First-principles data

When Cd on Ga's site next to S on N's site in wurtzite GaN (P63mc) (charge +1, spin 1/2, about C1 symmetry, nucleus: Ga with 4 N at 1.93 to 1.95 Å, 1.95 Å from the atom with the most spin, the higher in isotropic coupling's size of 2 such) is calculated with r²SCAN on HSE06 geometries (remark: the isotropic part lacks core polarization; in a test radical the isotropic part was over 25% off the all-electron value), the A_iso(⁶⁹Ga) is -62.5 MHz and the ⁶⁹Ga anisotropic hyperfine parameter b (A∥ = a + 2b) is 1.84 MHz.
When a pair made of an In-for-Ga substitution and a Zn-for-Ga substitution in β-Ga2O3 (C2/m) (charge 0, spin 1/2, on the Ga site with 4 O at a mean 1.84 Å and the Ga site with 6 O at a mean 2.00 Å, about Cs symmetry, nucleus: Ga with 6 O at 1.88 to 2.10 Å, 4.35 Å from the atom with the most spin, mean of 2 alike) is calculated with DD-PBE0 on HSE06 geometries (remark: the isotropic part lacks core polarization), the A_iso(⁶⁹Ga) is -3.47 MHz and the ⁶⁹Ga anisotropic hyperfine parameter b (A∥ = a + 2b) is 0.28 MHz.